Formula & System & Theory & Remark & min. O-Sn bond distance [Å] & Longest O–Sn bond [Å] & Length of the O-Hf bond to the adsorbed species [Å] \\
\hline
bare rutile SnO2(110) & surface O atom (bonded to 2 Sn, and to Hf of the adsorbate; 0.1 Å above the adsorbate-free surface's top heavy atom) beside reacted HfCp(NMe2)3 (split into C9H17HfN2 (on O) and C2H6N (on Sn)), coverage 0.78 per nm² & r2SCAN+rVV10 & other products may be lower & 2.12 & 2.14 & 2.08 \\